Calculated properties

With r2SCAN+rVV10, we obtain for a N vacancy at the 180° domain wall on (10-10) in wurtzite AlN (zigzag IDB*, defect charge +1 e, 1 defect/185 Å² of domain wall, wall constrained to stay flat while moving) (remark: not checked against measurements) a barrier to domain-wall motion in the defect-free reference, same wall area of 6.034 eV.
With r2SCAN+rVV10, we obtain for the band of the Mo-Cl stretch of Cl bonded to Mo (mixed with the skeletal bend at Mo bonded to three Cl and two O; one mode per cell) at the reacting site after the step O-H* + O-MoCl4* → (O)2MoCl3* + HCl (earlier: MoCl5 binds at O-H and loses Cl as HCl) on amorphous SiO2 with a surface OH density of 4.1 nm⁻² (1.5 nm² per periodic cell) (remark: one small patch, and a learned potential made the glass; the product may have lower forms; less sure, as it couples to atoms that were held) a relative contribution of the named vibration to the band of 72 %.
With DD-RSH-CAM, we obtain for an interstitial silicon atom in wurtzite cadmium(II) selenide (remark: a lower state may be missing; a further charge may be stable; this method missed its lab check) a lowest stable charge state q of 0.00 e.
Calculations on a surface F atom (bonded to Hf; level with the surface's top heavy atom) of amorphous HfO2 surface at a coverage of 6.7 F atoms per nm² with r2SCAN+rVV10 (remark: one small patch, and a learned potential made the glass; the surface is metastable, as it has a lower form) yield a fluorine–hafnium bond length of 1.89 Å.
Calculations on tricarbonyl(trimethylenemethane)ruthenium adsorbed on clean Mo(110) (in-plane cell area 1.12 nm²) with RPBE//r2SCAN+rVV10 (remark: not checked against measurements; the adsorbed molecule has a nearly broken bond) yield a molecular ΔE_ads (negative for binding) of -2.61 eV.
With r2SCAN+rVV10, we obtain for the BF3/amorphous InGaZnO4 adsorption system with a bare substrate (associative (non-dissociative) adsorption at 0.86 nm⁻²) (remark: not checked against measurements; one small patch, and a learned potential made the glass) an adsorption energy, defined as E(adsorbate/surface) − E(surface) − E(free adsorbate) of -1.90 eV.
With rev-vdW-DF2, we obtain for substitutional S at a lattice site 3.9 Å below the stepped Ru(10-15) surface (remark: this method missed its lab check on pure metals) a formation energy of substitutional S on the Ru site relative to H2S(g) − H2(g) and Ru(s) of 1.72 eV.
With RPBE, we obtain for Si at the coincidence interface of Ru(0001) with Al-terminated α-Al2O3(0001) (0.76 nm² of interface per solute atom, surface cell ratio 3:1, relative rotation 30°, residual Al2O3 strain -1.6% / -1.6%) (remark: the same calculation in r2SCAN missed its lab check; an idealized interface, with no sites tried inside the Al2O3; the cell's two interfaces act on each other across the thin layer) a Rice-Wang strengthening energy per solute atom (positive = strengthening, negative = embrittling), solute remaining on the Ru surface of -0.46 eV.